Calculated properties

Cs₂Hf₂O₅ [C2/m, monoclinic] by r2SCAN → volume 20.3 Å³/atom
MnNi₉Si₂ [P4/mmm, tetragonal] by r2SCAN → plasma frequency 3.26 eV, rms Fermi velocity 2.59 ×10⁵ m/s, resistivity times mean free path 15.4 ×10⁻¹⁶ Ω m², lowest plasma frequency 3.14 eV, highest plasma frequency 3.31 eV, resistivity times mean free path along best axis 15.2 ×10⁻¹⁶ Ω m²